First-principles data

PBEsol predicts that Rb2Zn2AsSb (P-6m2) has a K_0 of 30 GPa. PBEsol gives AgCu2Pt (I-4m2) a K_0 of 179 GPa. MACE-MPA-0 (machine-learned potential) gives ScTiSnN (P63mc) a K_0 of 108 GPa. MACE-MPA-0 (machine-learned potential) predicts that ScCo3B (Pm-3m) has a K_0 of 173 GPa. HSE06 gives HfCoGe2 (P4/nmm) a K_0 of 145 GPa. PBEsol gives ordered Ga0.4Al0.6As (Cm) a K_0 of 72 GPa. PBEsol gives La2Cu2GeSn (P-6m2) a K_0 of 79 GPa. PET-OMat-S (machine-learned potential) predicts that MoCr2Al (Fm-3m) has a K_0 of 152 GPa. PBEsol predicts that Zr4AgAu3Zn4 (Imm2) has a K_0 of 133 GPa. MACE-MPA-0 (machine-learned potential) gives TiTaMnNi (F-43m) a K_0 of 179 GPa. r2SCAN gives AuCuInGaTeSe3 (P1) a K_0 of 51 GPa. HSE06 predicts that VRuCo2 (P4/mmm) has a K_0 of 293 GPa. PET-OMat-S (machine-learned potential) predicts that Ag2ZnSiTe4 (I-4) has a K_0 of 41 GPa. HSE06 predicts that TiCuZnAl (Pmmm) (remark: doubtful: it relaxed to a cell whose proportions differ from the given one's by over 8%) has a K_0 of 115 GPa. SevenNet-l3i5 (machine-learned potential) predicts that LaTi3 (P-6m2) has a K_0 of 87 GPa. PET-OMat-S (machine-learned potential) predicts that La2Ag3Al (Cm) has a K_0 of 55 GPa. PBEsol predicts that Nb3Ru (Fm-3m) has a K_0 of 225 GPa. HSE06 predicts that ZrTiCo2Si2 (Imma) has a K_0 of 183 GPa. PBEsol gives VNiSi (Imma) a K_0 of 228 GPa. PBEsol gives KNa2P (R3m) a K_0 of 15 GPa. HSE06 predicts that Hf5Cd (P4/mmm) has a K_0 of 102 GPa. PBEsol gives AgAlSeTe (I212121) a K_0 of 54 GPa. SevenNet-l3i5 (machine-learned potential) predicts that Li2CaOSe (P4/mmm) has a K_0 of 60 GPa. PBEsol gives ScZr2ZnN (P4/mmm) a K_0 of 141 GPa.